Simulation summary

* Ir10VNb in No. 12: r²SCAN Debye characteristic temperature from elastic data 448.1 K
* VTaGe in No. 74: PBEsol Debye characteristic temperature from elastic data 383.8 K
* D022 TaPd3 in I4/mmm: HSE06 Debye characteristic temperature from elastic data 355.2 K
* Ga2Al2BaO7 in No. 176, at 4.5 GPa: r²SCAN Debye characteristic temperature from elastic data 585.2 K
* Ba3AsClBr2 in No. 123: r²SCAN Debye characteristic temperature from elastic data 194.4 K
* BiNa2Cs in No. 166: r²SCAN Debye characteristic temperature from elastic data 138.2 K
* InGaAl5P7 in R3m: r²SCAN Debye characteristic temperature from elastic data 483.1 K
* Zn2Ba in No. 74: PBEsol Debye characteristic temperature from elastic data 151.9 K
* Sc4SiSe3 in Cmmm: r²SCAN Debye characteristic temperature from elastic data 420.3 K
* CaGaAsO in P63mc: PBEsol Debye characteristic temperature from elastic data 363.0 K
* ordered SrSe0.25Te0.75 in No. 65, on the lattice of Ca4SeTe3: r²SCAN Debye characteristic temperature from elastic data 255.3 K
* ordered AlAs0.25Sb0.75 in No. 121: PBEsol Debye characteristic temperature from elastic data 301.1 K